Computed values

trigonal BaSb2O6 (space group P-31m) by MACE-MPA-0 (machine-learned potential) -> elastic constant C44 32.92 GPa, Poisson's ratio (Hill average) 0.281, longitudinal speed of sound in a polycrystal 5.121 km/s, transverse speed of sound in a polycrystal 2.827 km/s, elastic Debye temperature 368.8 K
MgSc2Au2 (space group P4/mbm) by PET-OMat-S (machine-learned potential) -> elastic constant C44 39.57 GPa, Poisson's ratio (Hill average) 0.321, longitudinal speed of sound in a polycrystal 3.986 km/s, transverse speed of sound in a polycrystal 2.047 km/s, elastic Debye temperature 248.4 K
tetragonal Zr4CuGa (space group P4/mcc) by PBEsol -> elastic constant C44 30.06 GPa, highest zone-centre vibration of the computed cell 257.5 cm⁻¹, Poisson's ratio (Hill average) 0.398, longitudinal speed of sound in a polycrystal 4.542 km/s, transverse speed of sound in a polycrystal 1.871 km/s, elastic Debye temperature 236.1 K
tetragonal ordered SrSe0.75Te0.25 (space group I4/mmm) by r²SCAN -> elastic constant C44 20.91 GPa, Poisson's ratio (Hill average) 0.229, longitudinal speed of sound in a polycrystal 4.156 km/s, transverse speed of sound in a polycrystal 2.463 km/s, elastic Debye temperature 253.9 K
tetragonal ordered Ba0.5Sr0.5O (space group P4/mmm) by HSE06 -> elastic constant C44 45.02 GPa, Poisson's ratio (Hill average) 0.266, longitudinal speed of sound in a polycrystal 5.090 km/s, transverse speed of sound in a polycrystal 2.875 km/s, elastic Debye temperature 355.1 K
rhombohedral CdHg3ZnTe5 (space group R3m) by Stillinger-Weber (force field) -> elastic constant C44 13.79 GPa, Poisson's ratio (Hill average) 0.337, longitudinal speed of sound in a polycrystal 3.039 km/s, transverse speed of sound in a polycrystal 1.507 km/s, elastic Debye temperature 157.7 K
rhombohedral Mn3Fe3Co5Si5 (space group R3m) by MACE-MPA-0 (machine-learned potential) -> elastic constant C44 98.24 GPa, highest zone-centre vibration of the computed cell 352.5 cm⁻¹, Poisson's ratio (Hill average) 0.258, longitudinal speed of sound in a polycrystal 6.832 km/s, transverse speed of sound in a polycrystal 3.902 km/s, elastic Debye temperature 584.5 K
tetragonal PtCu4 (space group I4/mmm) by SevenNet-l3i5 (machine-learned potential) (remark: doubtful: it relaxed to a cell whose proportions differ from the given one's by over 8%) -> elastic constant C44 90.78 GPa, Poisson's ratio (Hill average) 0.358, longitudinal speed of sound in a polycrystal 4.430 km/s, transverse speed of sound in a polycrystal 2.080 km/s, elastic Debye temperature 298.9 K
hexagonal Mo4Co3 (space group P6/mmm) by PET-OMat-S (machine-learned potential) -> elastic constant C44 99.25 GPa, Poisson's ratio (Hill average) 0.273
trigonal CsScMnBr6 (space group P312) by MACE-MPA-0 (machine-learned potential) -> elastic constant C44 4.99 GPa, Poisson's ratio (Hill average) 0.329
tetragonal PdAgZn2 (space group P4/mmm) by PET-MAD-S 1.6 (machine-learned potential) -> elastic constant C44 61.39 GPa, Poisson's ratio (Hill average) 0.394, longitudinal speed of sound in a polycrystal 3.650 km/s, transverse speed of sound in a polycrystal 1.526 km/s, elastic Debye temperature 209.3 K
tetragonal Ti3MnFe2 (space group P4/mmm) by SevenNet-l3i5 (machine-learned potential) -> elastic constant C44 40.23 GPa, Poisson's ratio (Hill average) 0.382
Mg2AgInSe4 (space group I-42m) by PET-OMat-S+D3(BJ) (machine-learned potential) -> elastic constant C44 18.82 GPa, Poisson's ratio (Hill average) 0.378
Hf6CrPb2 (space group P-62m) by PET-OMat-S (machine-learned potential) -> elastic constant C44 70.40 GPa, highest zone-centre vibration of the computed cell 269.8 cm⁻¹, Poisson's ratio (Hill average) 0.309, longitudinal speed of sound in a polycrystal 3.448 km/s, transverse speed of sound in a polycrystal 1.812 km/s, elastic Debye temperature 215.9 K
rhombohedral Ti7C2N5 (space group R-3m) by GFN1-xTB (tight binding) -> elastic constant C44 105.8 GPa, Poisson's ratio (Hill average) 0.301
tetragonal TiPd3Zn2 (space group P4/mmm) by PET-OMat-S (machine-learned potential) -> elastic constant C44 74.58 GPa, Poisson's ratio (Hill average) 0.349, longitudinal speed of sound in a polycrystal 4.686 km/s, transverse speed of sound in a polycrystal 2.255 km/s, elastic Debye temperature 306.9 K
tetragonal Sc5IrPt4 (space group P4/mmm) by PET-OMat-S (machine-learned potential) (remark: doubtful: the cell is unstable against strain in DFT) -> elastic constant C44 59.68 GPa, Poisson's ratio (Hill average) 0.366, longitudinal speed of sound in a polycrystal 4.147 km/s, transverse speed of sound in a polycrystal 1.905 km/s, elastic Debye temperature 244.8 K
tetragonal BaCaPb (space group P4/nmm) by PBEsol -> elastic constant C44 12.51 GPa, Poisson's ratio (Hill average) 0.260, longitudinal speed of sound in a polycrystal 2.911 km/s, transverse speed of sound in a polycrystal 1.659 km/s, elastic Debye temperature 162.9 K
tetragonal Cd2Hg2ZnS5 (space group I-4m2) by Stillinger-Weber (force field) -> elastic constant C44 24.34 GPa, Poisson's ratio (Hill average) 0.326, longitudinal speed of sound in a polycrystal 4.201 km/s, transverse speed of sound in a polycrystal 2.135 km/s, elastic Debye temperature 247.6 K
tetragonal ordered CoGa0.2Al0.8 (space group P4/mmm) by PET-OMat-S (machine-learned potential) -> elastic constant C44 132.6 GPa, Poisson's ratio (Hill average) 0.275, longitudinal speed of sound in a polycrystal 6.658 km/s, transverse speed of sound in a polycrystal 3.707 km/s, elastic Debye temperature 541.9 K
trigonal Hf2VN3 (space group P-3m1) by SevenNet-l3i5 (machine-learned potential) -> elastic constant C44 100.2 GPa, Poisson's ratio (Hill average) 0.343, longitudinal speed of sound in a polycrystal 5.370 km/s, transverse speed of sound in a polycrystal 2.624 km/s, elastic Debye temperature 399.4 K
TiNi2Si2 (space group P4/nmm) by MACE-MPA-0 (machine-learned potential) -> elastic constant C44 63.06 GPa, Poisson's ratio (Hill average) 0.338, longitudinal speed of sound in a polycrystal 6.419 km/s, transverse speed of sound in a polycrystal 3.174 km/s, elastic Debye temperature 447.8 K
tetragonal V4W3 (space group I4/mmm) by PET-OMAD-S (machine-learned potential) -> elastic constant C44 36.14 GPa, Poisson's ratio (Hill average) 0.387, longitudinal speed of sound in a polycrystal 4.783 km/s, transverse speed of sound in a polycrystal 2.053 km/s, elastic Debye temperature 285.8 K
rhombohedral CoAg2Cu (space group R3m) by EAM (force field) -> elastic constant C44 36.07 GPa, Poisson's ratio (Hill average) 0.355, longitudinal speed of sound in a polycrystal 4.320 km/s, transverse speed of sound in a polycrystal 2.046 km/s, elastic Debye temperature 280.6 K
tetragonal SrNi4In2 (space group I4/mcm) by MACE-MPA-0 (machine-learned potential) -> elastic constant C44 25.22 GPa, Poisson's ratio (Hill average) 0.327, longitudinal speed of sound in a polycrystal 3.838 km/s, transverse speed of sound in a polycrystal 1.946 km/s, elastic Debye temperature 248.5 K
tetragonal Zn2SiO4 (space group I-42m) by MACE-MPA-0 (machine-learned potential) -> elastic constant C44 54.95 GPa, Poisson's ratio (Hill average) 0.335, longitudinal speed of sound in a polycrystal 6.026 km/s, transverse speed of sound in a polycrystal 3.000 km/s, elastic Debye temperature 427.5 K; vs experiment: Zn2SiO4 (willemite, R-3): Debye temperature = 815 K (298 K, calorimetric, effective value from heat capacity at room temperature)
trigonal TaW4Mo (space group P-3m1) by PET-OMAD-S (machine-learned potential) -> elastic constant C44 106.0 GPa, Poisson's ratio (Hill average) 0.328, longitudinal speed of sound in a polycrystal 4.820 km/s, transverse speed of sound in a polycrystal 2.436 km/s, elastic Debye temperature 323.3 K
FeSn4 (space group P4/mcc) by MACE-MPA-0 (machine-learned potential) -> elastic constant C44 18.24 GPa, Poisson's ratio (Hill average) 0.360, longitudinal speed of sound in a polycrystal 2.754 km/s, transverse speed of sound in a polycrystal 1.290 km/s, elastic Debye temperature 151.0 K
tetragonal Mg4NbPd5 (space group P4/mmm) by PET-MAD-S 1.6 (machine-learned potential) -> elastic constant C44 68.91 GPa, Poisson's ratio (Hill average) 0.326, longitudinal speed of sound in a polycrystal 4.553 km/s, transverse speed of sound in a polycrystal 2.314 km/s, elastic Debye temperature 307.7 K
shandite-type Pd3Tl2S2 by PET-OMAD-S (machine-learned potential) -> elastic constant C44 23.86 GPa, Poisson's ratio (Hill average) 0.348, longitudinal speed of sound in a polycrystal 3.099 km/s, transverse speed of sound in a polycrystal 1.496 km/s, elastic Debye temperature 186.4 K
rhombohedral VCoSi (space group R-3m) by SevenNet-0 (machine-learned potential) -> elastic constant C44 75.32 GPa, Poisson's ratio (Hill average) 0.401, longitudinal speed of sound in a polycrystal 6.704 km/s, transverse speed of sound in a polycrystal 2.726 km/s, elastic Debye temperature 383.9 K
tetragonal ordered Cd0.625Hg0.375Te (space group P-4) by Stillinger-Weber (force field) -> elastic constant C44 21.16 GPa, Poisson's ratio (Hill average) 0.317